Calculated properties

1. K2ZnP4O12 (space group Cc, No. 9): DFT (r2SCAN) mean Bader basin volume (K) 20.1 Å³, mean Bader basin volume (Zn) 8.9 Å³, mean Bader basin volume (P) 2.9 Å³, mean Bader basin volume (O) 16.1 Å³
2. GaAl3N4 (space group Pmn21, No. 31): DFT (r2SCAN) bulk modulus 207 GPa
3. Ag2CoGaF7 weberite: r2SCAN+U mean spins with what they induce (Co) 3 μB
4. MgZn2(AsO4)2 (space group P21/c, No. 14): DFT (r2SCAN) mean electron mass 0.40 m_e
5. NiPdP (space group P-62m): DFT (r2SCAN) mean Bader basin volume (Ni) 10.0 Å³, mean Bader basin volume (Pd) 14.2 Å³, mean Bader basin volume (P) 13.1 Å³
6. La6CoSn2 (space group Fm-3m): DFT (r2SCAN) elastic constant (C11) 60.2 GPa, elastic constant (C12) 30.6 GPa, elastic constant (C44) 31.8 GPa
7. Zn3Ga3Al2 (space group P-1, No. 2): DFT (r2SCAN) volume 16.2 Å³/atom
8. CsKMoF6 (space group P-31c, No. 163): r2SCAN+U calculated least direct gap 1.95 eV